Calculated properties

crystal & space group & case & method & remark & defect formation energy [eV] \\
\hline
Y$_4$BiAs$_2$Se & P2/m, monoclinic & neutral point defect V$_{\mathrm{As}}$ (site 1 of 2), 32-site supercell, all Δμ = 0 relative to the elemental phases & PET-OMat-S (machine-learned potential) & - & 3.80 \\
strontium tellurate & C2/c, monoclinic & neutral point defect Sr$_{\mathrm{Te}}$, 24-site supercell, all Δμ = 0 relative to the elemental phases & revTPSS & doubtful: it includes the strain energy of another functional's geometry & 3.22 \\
Cd$_7$HgSe$_7$Te & P3m1, trigonal & neutral point defect Hg$_{\mathrm{Se}}$ (site 6 of 7), 48-site supercell, all Δμ = 0 relative to the elemental phases & DFT (PBEsol) & doubtful & 2.95 \\
NiCu2Al & Cm & neutral Al vacancy, 36-atom cell, from the pure elements & DFT (PBEsol) & - & 1.13 \\
Cd$_5$ZnSe$_4$Te$_2$ & Cm, monoclinic & neutral point defect V$_{\mathrm{Cd}}$ (site 5 of 5), 36-site supercell, all Δμ = 0 relative to the elemental phases & r²SCAN+D3(BJ)-ATM & - & 3.31 \\
Ba$_2$Au$_5$Ag$_5$ & Pmmm, orthorhombic & neutral point defect V$_{\mathrm{Ba}}$ (next to 12 Ag and 6 Au), 24-site supercell, all Δμ = 0 relative to the elemental phases & optB86b-vdW & doubtful: it includes the strain energy of another functional's geometry & 3.37 \\
In$_3$GaAl$_4$N$_8$ & Pm, monoclinic & neutral point defect V$_{\mathrm{N}}$ (site 1 of 8), 32-site supercell, all Δμ = 0 relative to the elemental phases & r2SCAN meta-GGA & - & 4.93 \\
Yb4As3 & I-43d & neutral N interstitial, 28-atom cell, As-rich & r2SCAN meta-GGA & - & 1.85 \\
WTi$_2$C$_2$Si & P3m1, trigonal & neutral point defect V$_{\mathrm{Si}}$ (next to 3 Ti and 3 W), 48-site supercell, all Δμ = 0 relative to the elemental phases & HSE06 hybrid DFT & doubtful: it includes the strain energy of another functional's geometry & 1.63 \\
Li$_2$HgSiSe$_4$ & I$\bar{4}$2m, tetragonal & neutral point defect Hg$_{\mathrm{Si}}$, 32-site supercell, all Δμ = 0 relative to the elemental phases & DFT (PBEsol) & - & 3.06 \\
Al$_5$As$_4$Sb & Imm2, orthorhombic & neutral point defect V$_{\mathrm{As}}$ (site 1 of 2), 30-site supercell, all Δμ = 0 relative to the elemental phases & PET-OMat-S+D3(BJ) (machine-learned potential) & - & 3.65 \\
Sn$_5$Ge$_8$C & Cm, monoclinic & neutral point defect V$_{\mathrm{Ge}}$ (site 3 of 8), 42-site supercell, all Δμ = 0 relative to the elemental phases & DFT-LDA & doubtful: it includes the strain energy of another functional's geometry & 1.56 \\
Ba$_2$Pd$_4$GaSb$_3$ & P$\bar{4}$m2, tetragonal & neutral point defect V$_{\mathrm{Ba}}$, 30-site supercell, all Δμ = 0 relative to the elemental phases & BEEF-vdW & doubtful: it includes the strain energy of another functional's geometry & 3.35 \\
CsAgC2 & P42/mmc & neutral O interstitial, 32-atom cell, from the pure elements & DFT (PBEsol) & - & -1.83 \\
Sr$_3$Ti$_2$AlO$_9$ & P$\bar{3}$m1, trigonal & neutral point defect V$_{\mathrm{O}}$ (next to 1 Al and 1 Ti), 45-site supercell, all Δμ = 0 relative to the elemental phases & SevenNet-0 (machine-learned potential) & - & -0.50 \\
RuNiCu$_2$Al$_4$ & Amm2, orthorhombic & neutral point defect V$_{\mathrm{Ru}}$, 32-site supercell, all Δμ = 0 relative to the elemental phases & PET-OMat-S (machine-learned potential) & - & 1.62 \\
ZrCuGa & Imm2, orthorhombic & neutral point defect V$_{\mathrm{Ga}}$, 24-site supercell, all Δμ = 0 relative to the elemental phases & HSE06 hybrid DFT & doubtful: it includes the strain energy of another functional's geometry & 3.20 \\
Sc$_3$Ag$_3$InSe$_8$ & R$\bar{3}$m, rhombohedral & neutral point defect In$_{\mathrm{Sc}}$, 30-site supercell, all Δμ = 0 relative to the elemental phases & HSE06 hybrid DFT & doubtful: it includes the strain energy of another functional's geometry & 3.36 \\
Sr$_2$RuRhSi$_2$ & P$\bar{4}$m2, tetragonal & neutral point defect B$_{\mathrm{i}}$, 24-site supercell, all Δμ = 0 relative to the elemental phases & HSE06 hybrid DFT & doubtful: it includes the strain energy of another functional's geometry & 1.22 \\
Ni$_2$Zn$_3$Sn$_2$ & P6$_3$/mmc, hexagonal & neutral point defect V$_{\mathrm{Ni}}$ (8-fold site), 42-site supercell, all Δμ = 0 relative to the elemental phases & DFT-LDA & doubtful: it includes the strain energy of another functional's geometry & 1.27 \\
Ti$_5$P$_3$ & P6$_3$/mcm, hexagonal & neutral point defect H$_{\mathrm{i}}$, phosphorus-rich, 32 atoms/cell & TM & doubtful: it includes the strain energy of another functional's geometry & -0.53 \\
Ta$_2$MoN$_3$ & P$\bar{6}$m2, hexagonal & neutral point defect V$_{\mathrm{N}}$ (next to 6 Ta), 24-site supercell, all Δμ = 0 relative to the elemental phases & BEEF-vdW & - & 3.84 \\
Nb$_2$CuSn & P4/mmm, tetragonal & neutral point defect V$_{\mathrm{Cu}}$, 32-site supercell, all Δμ = 0 relative to the elemental phases & r2SCAN meta-GGA & - & 1.71 \\
Ba2CoSi2O7 & C2/c & neutral H interstitial, 24-atom cell, from the pure elements & rev-vdW-DF2 & doubtful: it includes the strain energy of another functional's geometry & 1.30 \\
ZrRh$_5$P & P4/mmm, tetragonal & neutral point defect H$_{\mathrm{i}}$, 28-site supercell, all Δμ = 0 relative to the elemental phases & r²SCAN+SOC & - & -0.21 \\
MgInCl$_3$ & Pm$\bar{3}$m, cubic & neutral point defect Cl$_{\mathrm{In}}$, 40-site supercell, all Δμ = 0 relative to the elemental phases & PET-OMat-S (machine-learned potential) & doubtful: the cell's symmetry or starting geometry may have kept it from a lower structure & 2.92 \\
Hf2SnGeO8 & Pmmm & neutral O vacancy (site 1 of 6), 24-atom cell, from the pure elements & MACE-MPA-0 (machine-learned potential) & - & 4.10 \\
Sr$_2$CaI$_6$ & - & neutral point defect V$_{\mathrm{Ca}}$ in a sheet, 45-site supercell, all Δμ = 0 relative to the elemental phases & DFT (PBEsol) & - & 6.74 \\
MgGa$_2$Al$_2$ & I4/mmm, tetragonal & neutral point defect V$_{\mathrm{Mg}}$, 45-site supercell, all Δμ = 0 relative to the elemental phases & PET-OMat-S (machine-learned potential) & - & 0.43 \\
Hf$_2$Sn$_2$S$_5$Se$_3$ & Pm, monoclinic & neutral point defect V$_{\mathrm{Se}}$ (site 1 of 3), 24-site supercell, all Δμ = 0 relative to the elemental phases & rVV10 & - & 1.06 \\
Hf5In3 & Cmmm & neutral Hf vacancy (site 2 of 3), 32-atom cell, In-rich & DFT (PBEsol) & - & 1.66 \\
Co2Al2Ge & P-3m1 & neutral Ge-on-Al antisite, 30-atom cell, from the pure elements & MACE-MPA-0 (machine-learned potential) & - & 0.39 \\